First-principles data

compound, system, theory, remark, QTAIM charge of the attacked Ti center [e], Bader effective charge of the departing O atom [e]
amorphous phase of TiO2, "reaction Ti-O + HF → Ti-F + H-O of one molecule with one Ti-O bond, at one 1.95 Å bond picked as typical, with the attacked Ti bonded to 6 O, and the leaving O to 3 Ti at angles of 107° and 135° to the bond, before the molecule comes", r2SCAN+rVV10, a learned potential made the glass, 2.33, -1.19